Q: What does DFT (r2SCAN) give for the (011̄2) surface of rhombohedral Li₂Ta₄O₁₁ (space group R3̄c, No. 167)?
A: The E_surf is 1.08 J m-2.

Q: What does DFT (r2SCAN) give for the (110) surface of CaCu2Zn9 (space group I41/amd)?
A: The E_surf is 1.16 J m-2.

Task: estimate the r²SCAN+rVV10 result for the (1 0 0) surface of CuAu-I ordered In₀.₅Ga₀.₅As.
Answer: E_surf 0.75 J m-2

Task: estimate the r²SCAN+rVV10 result for the (1 0 0) surface of bayerite ATH.
Answer: E_surf 0.41 J m-2

Task: estimate the DFT (r2SCAN) result for the (101̄2) surface of trigonal Ti₂In (space group P3̄m1, No. 164).
Answer: E_surf 1.61 J m-2

Q: What does DFT (r2SCAN) give for the (1 0 0) surface of cubic Fe₁₃Pt₃ (space group Pm3̄m, No. 221)?
A: The E_surf is 2.51 J m-2.

Q: What does DFT (r2SCAN) give for the (0001) surface of hexagonal Zr₅Sn₄ (space group P6₃/mcm, No. 193)?
A: The E_surf is 1.53 J m-2.

Q: What does DFT (r2SCAN) give for the (101̄1) surface of rhombohedral BaGe₇P₁₂ (space group R3̄, No. 148)?
A: The E_surf is 0.59 J m-2.